Simulation summary

Crystal; System; Method; Remark; Core-level F 1s binding-energy shift (relative to F bonded to Cl in gaseous ClF3, a mean over 3 such atoms) [eV]
hydroxyl-covered monoclinic HfO2(-111) with OH densities of 2.3 nm⁻² (terminal) and 2.3 nm⁻² (bridging); F atom (bonded to Hf of the surface) of reacted ClF3 (split into ClF2 (on Hf) and F (on Hf)), at a coverage of 0.76/nm²; PBEsol ΔSCF on r²SCAN+rVV10 geometries; "not checked against measurements; other products may be lower"; -4.16